Relaxed structures from a DFT study of interstitial F near the interface of amorphous HfO2 on amorphous InGaZn4O7

They can include metastable forms and reference structures, such as a clean host or a free molecule. Learned potentials proposed many of the starting structures, and made any amorphous part.

A periodic cell (FGa11Hf40In11O157Zn44, charge +1), relaxed in HSE06:
264
Lattice="11 0 0 0 11 0 0 0 26.5684" pbc="T T T"
O 4.409 8.586 0.125
O 10.951 7.099 0.549
O 2.953 6.463 0.656
In 1.509 2.507 0.832
O 6.784 8.952 0.923
O 9.732 9.488 0.886
Zn 7.357 7.089 1.112
Zn 0.174 10.783 1.054
O 6.181 5.533 1.306
Zn 5.926 1.773 1.424
Zn 2.877 8.357 1.438
O 1.311 4.458 1.46
O 1.885 9.959 1.459
O 5.183 10.961 1.516
In 8.001 10.491 1.574
O 10.896 1.577 2.007
Zn 4.439 6.019 1.968
Zn 3.339 0.056 2.155
Zn 10.186 7.913 2.183
O 7.845 1.417 2.277
O 2.654 1.863 2.457
Zn 5.551 9.14 2.514
O 5.43 3.215 2.584
Ga 9.329 2.349 2.748
O 8.921 4.109 2.671
Zn 6.943 4.359 2.689
O 8.449 7.226 2.783
O 4.245 7.8 2.87
Zn 1.502 5.163 3.202
O 3.48 5.411 3.608
O 7.069 9.944 3.575
Zn 1.011 1.843 3.706
In 3.763 3.205 3.721
O 0.139 6.492 3.657
O 10.28 9.158 3.918
O 4.006 10.571 4.009
In 9.074 5.684 4.114
Zn 5.803 0.224 4.386
O 1.758 3.519 4.427
Zn 8.234 8.647 4.407
O 9.984 1.87 4.486
O 7.123 4.87 4.609
Ga 3.64 7.043 4.591
O 2.207 8.344 4.584
Zn 10.159 10.934 4.711
Ga 0.422 7.938 4.77
O 5.04 2.07 5.03
O 1.299 0.299 5.088
Ga 2.754 10.023 5.165
Zn 6.391 3.36 5.474
O 8.306 7.179 5.665
O 5.072 7.384 5.693
Zn 1.071 4.67 5.901
O 10.072 4.949 5.855
Zn 9.591 3.05 6.081
Zn 6.553 6.143 6.059
O 8.931 10.428 6.115
O 2.4 6.084 6.25
O 6.035 10.85 6.381
Ga 1.215 1.335 6.644
O 0.106 7.925 6.574
O 7.793 2.422 6.73
Zn 5.389 8.982 6.735
Zn 4.696 1.308 6.761
Ga 7.709 0.512 6.937
O 0.482 2.973 6.914
O 5.401 4.517 6.874
O 3.312 9.494 6.881
In 9.492 6.554 7.313
Zn 10.201 9.559 7.349
O 2.88 1.122 7.405
Zn 3.738 5.292 7.438
Zn 2.016 7.66 7.532
O 0.176 0.261 7.722
O 7.671 5.521 7.992
O 6.376 8.345 8.349
In 6.619 3.661 8.403
O 5.273 2.03 8.491
Ga 2.682 10.452 8.466
O 7.733 0.264 8.745
Zn 0.668 3.879 8.702
O 10.716 5.573 8.73
O 9.416 8.389 8.743
O 2.641 4.134 8.838
O 3.53 6.896 8.822
O 1.512 9.061 8.865
Zn 3.352 2.35 9.192
Ga 0.281 0.916 9.446
Zn 4.659 8.363 9.432
Zn 5.767 0.533 9.59
In 6.764 6.463 9.593
O 4.218 10.253 9.589
O 2.079 0.768 9.838
O 10.724 2.586 9.809
In 7.728 9.347 9.787
O 5.38 4.902 10.02
In 10.949 8.928 10.264
Zn 8.275 1.353 10.424
O 7.39 3.123 10.388
In 3.327 5.502 10.376
O 10.163 10.865 10.395
Ga 10.302 5.915 10.456
O 6.065 7.987 10.841
O 8.45 6.123 10.868
O 4.096 2.091 11.036
O 0.513 7.136 11.095
O 6.92 10.981 11.073
Zn 5.593 3.345 11.336
O 8.946 8.876 11.483
In 3.354 10.986 11.52
Zn 8.438 4.267 11.612
O 10.431 4.555 11.713
Zn 10.774 2.629 11.765
O 2.295 4.593 11.959
O 1.643 9.803 11.97
O 3.74 6.878 12.084
Zn 2.07 7.939 12.162
Zn 9.458 10.62 12.238
O 9.09 1.597 12.284
Zn 2.732 2.683 12.355
Zn 8.338 7.381 12.521
Ga 5.186 7.966 12.54
O 4.726 9.752 12.591
Zn 6.395 10.802 12.918
O 1.031 1.836 12.97
Zn 0.485 5.488 13.104
O 5.176 4.028 13.153
Zn 3.516 5.148 13.405
O 6.57 7.066 13.404
O 3.692 0.963 13.458
O 8.194 4.11 13.542
Zn 1.092 10.847 13.69
O 6.534 1.642 13.753
Ga 8.27 2.283 13.841
O 1.432 7.114 13.788
Zn 6.525 5.117 13.927
O 9.603 6.639 13.853
O 10.221 9.989 13.895
Zn 10.75 8.133 14.31
O 7.171 9.633 14.28
O 2.938 3.289 14.36
Hf 4.788 2.26 14.627
O 10.91 4.223 14.64
Zn 4.121 10.282 14.612
O 4.535 8.225 14.745
Hf 1.139 2.67 14.956
O 2.244 9.747 14.954
O 9.309 1.559 15.17
Hf 9.287 5.253 15.348
O 3.414 5.784 15.354
Hf 2.579 7.764 15.446
Hf 8.744 10.384 15.361
Hf 6.534 7.871 15.486
O 0.934 0.829 15.571
O 7.273 5.902 15.58
O 4.774 0.733 15.99
O 2.097 5.745 16.009
O 5.049 3.725 16.088
O 0.604 8.143 16.132
O 8.495 8.362 16.052
O 8.193 3.788 16.249
O 7.529 0.538 16.516
O 10.143 10.096 16.728
O 1.944 3.093 16.81
Hf 1.236 10.272 16.853
O 5.467 6.635 17.023
O 5.932 9.192 16.97
Hf 3.379 4.465 17.121
O 9.842 6.062 17.098
Hf 8.742 2.095 17.231
O 2.912 8.655 17.266
Hf 6.607 4.745 17.384
Hf 10.044 8.064 17.436
Hf 5.867 0.189 17.65
O 10.308 3.547 18.026
O 1.901 0.631 18.109
Hf 4.643 8.076 18.136
O 10.15 1.086 18.346
O 7.23 2.865 18.317
F 3.115 6.207 18.448
Hf 0.906 2.265 18.537
O 4.872 4.311 18.522
O 7.718 5.784 18.731
O 0.299 9.339 18.655
O 8.721 8.647 18.91
O 4.79 9.963 18.941
O 7.522 0.318 18.986
O 5.095 1.525 19.209
O 2.321 3.852 19.166
Hf 9.596 5.099 19.187
O 0.347 6.758 19.339
Hf 9.365 10.591 19.565
O 5.645 7.462 19.839
Hf 4.201 3.244 20.115
Hf 7.229 1.986 20.318
O 8.69 3.594 20.341
Hf 1.757 5.594 20.272
Hf 7.678 7.685 20.333
Hf 1.083 8.747 20.377
O 0.641 1.989 20.537
O 2.419 10.277 20.588
Hf 4.366 10.986 20.563
O 2.704 7.49 20.726
O 10.936 4.637 20.781
O 8.988 1.089 20.865
O 8.99 6.376 20.944
O 10.891 10.316 21.05
O 5.917 3.416 21.106
O 3.33 1.665 21.164
O 3.536 4.909 21.262
O 8.369 9.493 21.276
O 6.168 0.514 21.422
Hf 10.007 2.709 21.595
Hf 4.69 7.374 21.684
Hf 1.586 0.695 21.853
O 4.72 9.439 21.879
O 10.983 7.937 22.049
O 6.713 7.986 22.178
O 1.387 5.852 22.38
Hf 10.173 5.89 22.537
O 5.762 5.872 22.615
O 7.864 2.531 22.655
Hf 6.593 10.037 22.722
O 1.704 3.171 22.946
Hf 9.912 9.838 22.853
O 10.846 1.115 22.958
Hf 6.546 4.058 22.982
O 1.595 9.693 23.018
O 10.283 3.923 23.221
Hf 2.932 4.577 23.208
O 3.593 7.279 23.382
O 8.266 5.469 23.456
Hf 1.565 7.673 23.451
O 4.634 3.442 23.632
O 8.297 10.854 23.554
O 2.404 0.934 23.775
O 8.878 8.215 23.76
Hf 7.111 7.074 24.105
O 5.746 0.57 24.219
Hf 0.529 2.431 24.506
O 10.972 6.708 24.484
O 6.084 8.884 24.505
Hf 7.763 1.472 24.652
O 10.772 9.674 24.762
Hf 4.083 1.834 24.858
Zn 9.141 4.095 24.926
O 2.463 5.659 24.869
O 7.191 3.543 24.969
Hf 1.849 10.4 25.007
O 9.545 2.064 25.119
O 5.603 6.087 25.235
O 2.149 8.383 25.273
O 2.415 2.899 25.549
Hf 3.914 7.132 25.478
Hf 9.863 8.089 25.649
O 10.999 4.081 25.743
O 3.683 10.993 25.761
O 8.192 7.011 25.908
O 0.846 0.877 26.045
Hf 5.576 10.152 26.08
O 7.3 0.358 26.306
Zn 5.915 4.375 26.265
O 5.12 2.573 26.373
Hf 1.094 5.63 26.407

A periodic cell (FGa11Hf40In11O157Zn44, net moment 1 μB), relaxed in HSE06:
264
Lattice="11 0 0 0 11 0 0 0 26.5684" pbc="T T T"
O 4.34 8.645 0.161
O 10.943 7.151 0.573
O 2.892 6.515 0.66
In 1.561 2.536 0.781
O 6.746 8.988 0.921
O 9.703 9.538 0.918
Zn 0.159 10.829 1.038
Zn 7.338 7.127 1.129
O 6.159 5.569 1.325
Zn 5.917 1.798 1.383
O 1.329 4.476 1.397
Zn 2.814 8.389 1.476
O 1.818 9.98 1.582
In 7.967 10.525 1.581
O 5.163 10.992 1.558
O 10.919 1.627 1.978
Zn 4.414 6.071 1.953
Zn 3.316 0.07 2.167
Zn 10.175 7.973 2.193
O 7.854 1.44 2.309
O 2.673 1.899 2.42
Zn 5.527 9.16 2.531
O 5.473 3.217 2.589
O 8.943 4.136 2.649
Ga 9.35 2.374 2.725
Zn 6.964 4.385 2.672
O 8.448 7.25 2.787
O 4.219 7.823 2.881
Zn 1.508 5.168 3.148
O 3.485 5.419 3.584
O 7.067 9.949 3.574
Zn 1.025 1.858 3.676
In 3.786 3.224 3.696
O 0.156 6.494 3.653
O 10.284 9.163 3.933
O 4.012 10.592 4.018
In 9.097 5.701 4.101
Zn 5.817 0.251 4.365
O 1.772 3.535 4.391
Zn 8.239 8.666 4.419
O 10.012 1.885 4.464
O 7.156 4.879 4.594
Ga 3.632 7.038 4.604
O 2.208 8.355 4.585
Zn 10.174 10.951 4.706
Ga 0.43 7.94 4.768
O 5.051 2.083 5.015
O 1.314 0.314 5.077
Ga 2.761 10.029 5.16
Zn 6.417 3.363 5.445
O 8.329 7.189 5.666
O 5.086 7.39 5.68
O 10.099 4.959 5.843
Zn 1.095 4.679 5.864
Zn 6.579 6.156 6.037
Zn 9.62 3.057 6.058
O 8.951 10.438 6.111
O 2.435 6.096 6.205
O 6.064 10.843 6.36
Ga 1.238 1.336 6.637
O 0.128 7.925 6.576
Zn 4.725 1.29 6.737
O 7.827 2.427 6.703
Zn 5.413 8.982 6.734
O 5.456 4.541 6.84
Ga 7.725 0.517 6.946
O 0.513 2.979 6.888
O 3.324 9.489 6.871
In 9.524 6.556 7.312
O 2.908 1.116 7.395
Zn 3.787 5.302 7.381
Zn 10.214 9.566 7.35
Zn 2.046 7.673 7.518
O 0.198 0.268 7.72
O 7.727 5.523 7.991
O 6.408 8.337 8.345
O 5.345 2.038 8.422
In 6.684 3.664 8.367
Ga 2.708 10.442 8.46
O 7.781 0.276 8.748
Zn 0.715 3.879 8.675
O 10.756 5.567 8.727
O 9.433 8.394 8.742
O 2.694 4.121 8.759
O 3.566 6.894 8.771
O 1.526 9.062 8.859
Zn 3.402 2.342 9.135
Ga 0.315 0.912 9.449
Zn 4.7 8.343 9.442
In 6.824 6.47 9.595
O 4.252 10.23 9.568
Zn 5.741 0.63 9.69
O 2.111 0.756 9.833
O 10.795 2.596 9.807
In 7.738 9.368 9.786
O 5.446 4.893 9.962
In 3.397 5.476 10.298
In 10.961 8.926 10.264
Zn 8.338 1.341 10.431
O 7.466 3.117 10.361
O 10.191 10.873 10.406
Ga 10.337 5.897 10.456
O 4.256 1.966 10.897
O 8.493 6.109 10.874
O 6.099 7.979 10.854
O 0.531 7.133 11.082
O 6.963 10.983 11.076
Zn 5.657 3.321 11.26
O 8.963 8.878 11.489
In 3.386 10.913 11.482
Zn 8.459 4.265 11.645
O 10.476 4.559 11.735
Zn 10.859 2.644 11.761
O 2.477 4.435 11.847
O 1.652 9.775 11.95
O 3.749 6.899 11.989
Zn 2.056 7.9 12.176
O 9.181 1.599 12.297
Zn 2.863 2.594 12.311
Zn 9.499 10.607 12.269
Zn 8.328 7.38 12.531
Ga 5.202 7.938 12.586
O 4.776 9.749 12.596
Zn 6.498 10.713 12.927
O 1.116 1.873 12.972
O 5.173 3.911 13.052
Zn 3.568 5.183 13.247
Zn 0.337 5.527 13.205
O 3.728 1.023 13.326
O 6.583 6.997 13.405
O 8.174 4.09 13.557
Zn 1.144 10.775 13.697
O 6.669 1.544 13.753
O 1.434 7.045 13.799
Ga 8.37 2.269 13.865
O 9.616 6.645 13.861
O 10.242 9.977 13.935
Zn 6.443 5.023 14.023
O 7.272 9.586 14.311
Zn 10.783 8.127 14.374
Hf 4.913 2.184 14.527
Zn 4.136 10.222 14.603
O 2.993 3.186 14.694
O 10.899 4.215 14.676
O 4.62 8.228 14.703
O 2.293 9.646 14.881
Hf 1.067 2.574 14.979
O 3.632 5.761 15.034
O 9.419 1.607 15.233
Hf 9.27 5.266 15.382
Hf 2.668 7.609 15.437
O 1.019 0.721 15.529
Hf 6.578 7.882 15.519
Hf 8.832 10.317 15.476
O 7.276 5.924 15.6
O 5.34 3.716 15.824
O 4.795 0.689 15.917
O 0.665 8.083 16.13
O 8.559 8.355 16.139
O 8.178 3.811 16.249
Hf 3.382 4.302 16.526
O 7.578 0.512 16.555
O 2.231 5.951 16.618
O 1.726 3.141 16.844
O 10.267 10.044 16.83
Hf 1.37 10.195 16.872
O 5.445 6.669 17.025
O 5.978 9.201 17.017
O 9.806 6.046 17.116
Hf 8.708 2.146 17.242
O 3.013 8.723 17.157
Hf 6.54 4.769 17.343
Hf 5.839 0.171 17.636
Hf 10.215 7.997 17.558
O 1.828 0.676 18.119
O 10.181 3.542 18.102
O 4.606 4.267 18.205
Hf 4.616 8.069 18.17
O 7.141 2.88 18.293
O 10.049 1.085 18.38
Hf 0.819 2.31 18.576
O 0.634 9.162 18.645
O 7.64 5.787 18.703
O 4.688 10.014 18.934
O 7.37 0.31 19.045
F 3.186 6.649 19.043
O 8.849 8.676 19.006
O 5.028 1.59 19.187
Hf 9.504 5.143 19.199
O 0.166 6.648 19.265
O 2.092 3.892 19.363
Hf 9.211 10.679 19.615
O 5.646 7.543 19.894
Hf 4.057 3.364 19.983
Hf 7.075 2.066 20.295
Hf 1.623 5.637 20.335
O 8.536 3.65 20.379
Hf 7.643 7.785 20.38
Hf 4.3 0.093 20.549
Hf 1.053 8.928 20.53
O 0.448 2.034 20.567
O 2.355 10.436 20.694
O 8.822 1.164 20.898
O 10.769 4.694 20.871
O 5.784 3.523 21.045
O 8.846 6.403 20.994
O 10.736 10.383 21.041
O 3.241 1.813 21.065
O 2.455 7.591 21.198
O 3.433 4.944 21.328
O 8.221 9.585 21.317
O 6.048 0.63 21.478
Hf 9.84 2.779 21.62
Hf 4.629 7.414 21.719
O 4.691 9.493 21.825
Hf 1.517 0.903 21.89
O 10.87 7.914 22.054
O 6.65 8.025 22.244
O 1.267 5.756 22.465
Hf 10.066 5.943 22.57
O 7.762 2.594 22.699
O 5.687 5.924 22.66
Hf 6.527 10.089 22.717
O 1.547 3.007 22.88
Hf 9.891 9.892 22.925
Hf 6.416 4.099 22.96
O 1.325 9.708 22.988
O 10.76 1.109 23.053
Hf 2.769 4.447 23.225
O 10.167 3.933 23.288
Hf 1.583 7.65 23.358
O 8.188 5.517 23.508
O 3.647 7.468 23.469
O 4.543 3.441 23.611
O 8.232 10.909 23.589
O 2.566 0.812 23.677
O 8.843 8.265 23.799
Hf 7.051 7.134 24.149
O 5.673 0.627 24.267
O 10.956 6.769 24.507
O 6.061 8.97 24.543
Hf 0.317 2.513 24.552
Hf 7.665 1.525 24.661
O 2.441 5.71 24.818
Hf 4.031 1.828 24.86
O 10.676 9.791 24.86
Hf 1.775 10.428 24.938
O 7.058 3.59 24.979
Zn 8.991 4.201 24.975
O 9.413 2.132 25.237
O 2.085 8.446 25.224
O 5.562 6.164 25.294
O 2.299 2.983 25.386
Hf 3.865 7.196 25.496
Hf 9.847 8.129 25.665
O 3.59 0.047 25.842
O 10.874 4.183 25.762
O 8.178 7.041 25.936
O 0.831 0.944 26.02
Hf 5.504 10.2 26.114
Zn 5.82 4.421 26.287
O 7.193 0.462 26.361
O 4.964 2.647 26.417
Hf 1.05 5.692 26.365

A periodic cell (FGa11Hf40In11O157Zn44, net moment 1 μB), relaxed in HSE06:
264
Lattice="11 0 0 0 11 0 0 0 26.5684" pbc="T T T"
O 4.336 8.623 0.176
O 10.919 7.167 0.599
O 2.869 6.522 0.653
In 1.537 2.565 0.75
O 6.734 8.996 0.937
O 9.674 9.555 0.943
Zn 0.128 10.848 1.038
Zn 7.315 7.13 1.143
O 6.128 5.574 1.31
Zn 5.899 1.789 1.357
O 1.31 4.488 1.387
Zn 2.786 8.391 1.455
O 1.794 9.989 1.548
In 7.942 10.537 1.603
O 5.133 10.987 1.576
Zn 4.386 6.085 1.938
O 10.898 1.643 1.97
Zn 3.282 0.076 2.163
Zn 10.153 7.994 2.21
O 7.833 1.443 2.345
O 2.65 1.914 2.389
Zn 5.502 9.162 2.547
O 5.463 3.211 2.564
O 8.927 4.145 2.637
Ga 9.333 2.383 2.729
Zn 6.945 4.389 2.656
O 8.428 7.258 2.796
O 4.189 7.83 2.88
Zn 1.497 5.175 3.141
O 3.473 5.42 3.573
O 7.041 9.949 3.589
Zn 1.012 1.868 3.66
In 3.775 3.228 3.67
O 0.144 6.497 3.658
O 10.267 9.169 3.945
O 3.986 10.616 4.02
In 9.085 5.704 4.097
Zn 5.797 0.274 4.352
O 1.763 3.537 4.379
Zn 8.222 8.672 4.429
O 10.004 1.897 4.464
O 7.141 4.888 4.576
Ga 3.611 7.042 4.597
O 2.192 8.368 4.585
Zn 10.163 10.963 4.708
Ga 0.418 7.944 4.771
O 5.039 2.103 5.006
O 1.296 0.323 5.072
Ga 2.745 10.039 5.164
Zn 6.41 3.374 5.439
O 8.32 7.191 5.67
O 5.075 7.401 5.664
Zn 1.087 4.683 5.849
O 10.091 4.966 5.839
Zn 6.568 6.169 6.017
Zn 9.613 3.065 6.06
O 8.939 10.449 6.113
O 2.428 6.104 6.18
O 6.051 10.86 6.352
Ga 1.23 1.347 6.632
O 0.124 7.933 6.58
Zn 4.713 1.308 6.728
O 7.818 2.437 6.7
Zn 5.413 8.995 6.706
O 5.465 4.561 6.834
Ga 7.71 0.529 6.943
O 0.506 2.99 6.884
O 3.315 9.49 6.871
Zn 3.782 5.305 7.346
In 9.525 6.558 7.312
Zn 10.21 9.581 7.347
O 2.9 1.115 7.384
Zn 2.045 7.691 7.503
O 0.188 0.287 7.721
O 7.747 5.513 7.997
O 6.412 8.342 8.315
O 5.334 2.051 8.416
In 6.681 3.671 8.365
Ga 2.704 10.453 8.46
O 7.762 0.292 8.748
Zn 0.724 3.892 8.666
O 2.704 4.119 8.722
O 10.758 5.574 8.736
O 3.56 6.899 8.735
O 9.421 8.403 8.73
O 1.521 9.076 8.857
Zn 3.399 2.346 9.146
Zn 4.699 8.344 9.384
Ga 0.32 0.934 9.45
In 6.848 6.472 9.582
O 4.25 10.226 9.569
Zn 5.727 0.648 9.696
O 2.118 0.774 9.83
O 10.815 2.622 9.822
In 7.729 9.382 9.77
O 5.458 4.905 9.956
In 10.945 8.932 10.248
In 3.403 5.48 10.256
Zn 8.321 1.355 10.431
O 7.466 3.133 10.363
O 10.186 10.882 10.381
Ga 10.349 5.903 10.469
O 6.104 7.992 10.81
O 4.283 1.938 10.903
O 8.5 6.124 10.891
O 0.531 7.157 11.074
O 6.951 10.985 11.081
Zn 5.659 3.335 11.269
O 8.945 8.885 11.476
In 3.4 10.9 11.489
Zn 8.458 4.281 11.657
Zn 10.873 2.685 11.773
O 2.527 4.398 11.782
O 10.484 4.599 11.783
O 3.744 6.912 11.945
O 1.668 9.82 11.975
Zn 2.058 7.937 12.169
Zn 9.505 10.625 12.231
O 9.182 1.624 12.279
Zn 2.883 2.58 12.316
Ga 5.218 7.92 12.495
Zn 8.35 7.394 12.557
O 4.77 9.71 12.64
Zn 6.476 10.713 12.929
O 1.117 1.929 13.006
O 5.18 3.907 13.06
Zn 3.587 5.193 13.188
O 3.732 0.996 13.347
Zn 0.274 5.621 13.269
O 6.552 7.001 13.399
O 8.165 4.099 13.564
Zn 1.135 10.842 13.745
O 6.66 1.526 13.769
Ga 8.354 2.279 13.842
O 1.405 7.144 13.781
O 10.259 10.001 13.874
O 9.586 6.703 13.954
Zn 6.454 5.012 14.053
O 7.298 9.551 14.287
Zn 10.844 8.191 14.444
Hf 4.896 2.153 14.562
O 3.038 3.155 14.73
O 10.869 4.295 14.744
Zn 4.082 10.191 14.654
O 4.59 8.234 14.837
O 3.293 5.732 14.934
Hf 1.117 2.694 14.996
O 2.198 9.659 14.962
O 9.363 1.555 15.208
Hf 8.855 10.313 15.427
Hf 9.268 5.343 15.51
Hf 2.64 7.608 15.517
Hf 6.589 7.917 15.479
O 1.073 0.869 15.599
O 7.269 5.951 15.645
O 5.317 3.776 15.793
O 4.83 0.66 15.949
O 8.197 3.795 16.248
O 0.698 7.651 16.215
O 8.559 8.374 16.185
Hf 3.436 4.47 16.513
O 10.463 9.906 16.526
O 7.614 0.411 16.599
O 1.695 3.449 16.848
O 5.397 6.516 17.019
Hf 1.454 10.367 16.982
O 5.968 9.095 17.054
Hf 8.73 2.09 17.205
O 3.235 6.443 17.239
O 2.959 8.931 17.239
O 9.749 6.06 17.324
Hf 6.526 4.604 17.377
Hf 10.235 8.064 17.543
Hf 5.859 0.095 17.692
O 1.955 0.886 18.141
O 10.113 3.507 18.147
O 4.617 4.155 18.227
Hf 4.539 8.005 18.162
O 10.101 0.996 18.255
O 7.141 2.762 18.269
Hf 0.837 2.443 18.58
O 0.458 9.433 18.648
O 7.513 5.648 18.733
O 4.638 9.979 18.922
O 8.89 8.698 19.032
O 7.385 0.219 19.09
O 5.048 1.526 19.225
Hf 9.347 5.093 19.269
O 2.076 3.931 19.399
O 0.471 6.938 19.432
Hf 9.303 10.691 19.611
F 3.666 6.658 19.666
O 5.785 7.742 19.844
Hf 4.024 3.298 20.016
Hf 7.039 1.982 20.322
O 8.483 3.62 20.407
Hf 7.673 7.893 20.447
Hf 4.246 0.021 20.547
O 0.412 1.997 20.529
Hf 1.616 5.612 20.49
Hf 0.955 8.797 20.492
O 2.308 10.338 20.667
O 10.74 4.715 20.849
O 8.841 1.167 20.87
O 5.755 3.469 21.042
O 8.853 6.406 20.957
O 3.187 1.739 21.058
O 10.743 10.348 21.085
O 2.37 7.586 21.341
O 3.35 4.792 21.44
O 8.247 9.621 21.385
O 6.01 0.589 21.498
Hf 9.844 2.764 21.63
Hf 4.595 7.389 21.623
O 4.659 9.462 21.831
Hf 1.466 0.811 21.866
O 10.821 7.905 22.108
O 6.633 8.034 22.279
O 5.673 5.898 22.531
O 1.2 5.709 22.553
Hf 10.017 5.96 22.609
O 7.712 2.557 22.697
O 1.43 2.965 22.837
Hf 6.484 10.08 22.759
Hf 6.373 4.092 22.943
O 10.693 1.085 23.038
O 1.282 9.709 23.038
Hf 9.87 9.888 22.958
O 10.102 3.932 23.291
Hf 2.692 4.353 23.322
Hf 1.591 7.637 23.377
O 8.146 5.52 23.497
O 3.679 7.458 23.451
O 4.522 3.411 23.616
O 8.195 10.886 23.642
O 2.518 0.802 23.676
O 8.825 8.245 23.823
Hf 7.022 7.129 24.152
O 5.647 0.6 24.273
Hf 0.274 2.487 24.538
O 10.925 6.769 24.554
O 6.028 8.951 24.581
Hf 7.634 1.526 24.666
Hf 4.014 1.79 24.846
O 2.419 5.743 24.828
O 10.648 9.798 24.915
O 7.04 3.589 24.98
Zn 8.965 4.192 24.992
Hf 1.746 10.416 24.959
O 9.383 2.123 25.249
O 5.539 6.115 25.239
O 2.098 8.445 25.232
O 2.287 3.021 25.297
Hf 3.869 7.196 25.473
Hf 9.809 8.129 25.694
O 10.874 4.171 25.753
O 3.568 0.033 25.851
O 8.141 7.031 25.948
O 0.825 0.978 26.022
Hf 5.481 10.189 26.142
Zn 5.789 4.405 26.283
O 7.143 0.497 26.395
O 4.914 2.64 26.405
Hf 1.022 5.719 26.362
